With r2SCAN shifted to the HSE06 gap, we obtain for NpSnF6 (space group Fm-3m) a direct absorption onset at α = 10 μm⁻¹ of 4.55 eV, a direct-transition absorption coefficient α(589 nm) of 0.00 per μm and a theoretical maximum power conversion efficiency of a 0.5 μm thick solar cell from direct absorption of 0.0 %.